Computed values

1. SiO2(101) (α-cristobalite, 4.9 single silanols/nm²), band of the rock of CH3 bonded to Si (mixed with the antisymmetric Si-C stretch of CH3 bonded to Si; the 3rd highest in wavenumber of 3 such; 2 modes per cell) at the reacting site before the step O-SiMe3* + ZrCl4 → O-ZrCl3* + SiMe3Cl (earlier: SiMe3(NMe2) binds at O-H and loses NMe2 as HNMe2), 1.6 nm² surface cell: r2SCAN+rVV10 (remark: less sure, as it couples to atoms that were held) contrib. of named motion to band 64 %